Computed values

Compound	Symmetry	Case	Functional	Remark	Defect formation energy [eV]
MgGaAlO4	C2/m	neutral Ga vacancy, 42-atom cell, from the pure elements	DFT-PBEsol	-	8.45
La4O4Sb3	#5	neutral vacant oxygen site (Va_O) (site 2 of 3), relative to the pure elements, supercell of 33 atoms	DFT (r2SCAN)	doubtful: it includes the strain energy of another functional's geometry	6.09
Li2MgO4Ru	#10	neutral native lithium interstitial (Li_i), relative to the pure elements, supercell of 32 atoms	DFT-PBEsol	doubtful	-0.83
BiCo2MgO6	#146	neutral antisite cobalt on the magnesium sublattice (Co_Mg), relative to the pure elements, supercell of 40 atoms	DFT-PBEsol	doubtful	4.18
As2Ga3Sb	#146	neutral vacant gallium site (Va_Ga) (site 1 of 4), relative to the pure elements, supercell of 24 atoms	AM05	doubtful: it includes the strain energy of another functional's geometry	2.12
S4TeZr	-	neutral antisite tellurium on the zirconium sublattice (Te_Zr) in a sheet, relative to the pure elements, supercell of 36 atoms	TM	doubtful: it includes the strain energy of another functional's geometry	4.94
Rh6SnW	#123	neutral vacant tungsten site (Va_W), relative to the pure elements, supercell of 32 atoms	DFT-PBEsol	-	4.16
InGa2As3	Pmm2	neutral Ga vacancy (site 2 of 3), 24-atom cell, from the pure elements	AM05	doubtful: it includes the strain energy of another functional's geometry	2.92
CaSiSr	#216	neutral vacant strontium site (Va_Sr), relative to the pure elements, supercell of 24 atoms	DFT (r2SCAN)	-	3.07
Ba2IrO6	Fm-3m	neutral Ba vacancy, 72-atom cell, from the pure elements	DFT (r2SCAN)	doubtful	8.91
Au14CuGe	#38	neutral vacant gold site (Va_Au) (site 4 of 7), relative to the pure elements, supercell of 32 atoms	MS-B86bl	doubtful: it includes the strain energy of another functional's geometry	0.46
LaPt2ZnSi	P4/nmm	neutral La vacancy, 30-atom cell, from the pure elements	DFT (r2SCAN)	-	4.07
P3Ti5	#193	neutral vacant titanium site (Va_Ti) (8-fold site), 32-atom simulation cell, P-rich chemical potentials	r²SCAN+D3(BJ)-ATM	-	-0.28
AsGa4InP4	#160	neutral antisite phosphorus on the gallium sublattice (P_Ga) (site 4 of 4), relative to the pure elements, supercell of 30 atoms	AM05	doubtful: it includes the strain energy of another functional's geometry	2.62
GeNbSc	#139	neutral vacant germanium site (Va_Ge), relative to the pure elements, supercell of 30 atoms	BEEF-vdW	doubtful: it includes the strain energy of another functional's geometry	3.20
TiV3	#225	neutral antisite vanadium on the titanium sublattice, 32-atom simulation cell, V-rich chemical potentials	DFT (LDA)	doubtful: it includes the strain energy of another functional's geometry	0.24
Ga2SSe	#166	neutral vacant gallium site (Va_Ga) (next to 1 Ga and 3 Se), relative to the pure elements, supercell of 32 atoms	MACE-MPA-0 (machine-learned potential)	doubtful: it includes the strain energy of another functional's geometry	2.01
PS4Sc	-	neutral vacant sulfur site (Va_S) (site 2 of 4) in a sheet, relative to the pure elements, supercell of 36 atoms	DFT (r2SCAN)	-	1.35
Cd3Mg5S8	#81	neutral antisite cadmium on the magnesium sublattice (Cd_Mg) (site 4 of 4), relative to the pure elements, supercell of 32 atoms	DFT-PBEsol	-	1.60
AgSbS2	P-1	neutral Ag-on-S antisite (next to 2 Ag and 1 Sb), 32-atom cell, from the pure elements	DFT-PBEsol	-	2.16
MgPt6Al	P4/mmm	neutral Pt vacancy (next to 4 Mg and 8 Pt), 32-atom cell, from the pure elements	hybrid DFT (HSE06)	doubtful: it includes the strain energy of another functional's geometry	2.25
Zr2IBr5	Amm2	neutral I-on-Br antisite (site 2 of 3), 32-atom cell, from the pure elements	PET-OMat-S+D3(BJ) (machine-learned potential)	-	0.55
Cd4S3SnTe2	#8	neutral vacant cadmium site (Va_Cd) (site 4 of 4), relative to the pure elements, supercell of 30 atoms	r²SCAN+SOC	doubtful: it includes the strain energy of another functional's geometry	0.66
AsLa2O2PPd2	#99	neutral antisite arsenic on the phosphorus sublattice (As_P), relative to the pure elements, supercell of 32 atoms	r²SCAN+D3(BJ)+SOC	-	0.13